First-principles data

| compound | system | functional | remark | free-surface segregation energy of a substitutional solute in bulk ruthenium, segregated to the AlN fracture surface (negative if bound) [eV] |
|---|---|---|---|---|
| Cl at the coincidence boundary between Ru (0001) and hexagonal wurtzite AlN (000-1) terminated by N | one solute per 0.76 nm² of interface, lattice-matched at 4:3 surface cells with a 30° twist, mismatch strain of 0.5% and 0.5% taken up by AlN | r2SCAN meta-GGA | not checked against measurements; an idealized interface, with no sites tried inside the AlN; includes a transfer of charge that parted faces wouldn't have | -5.06 |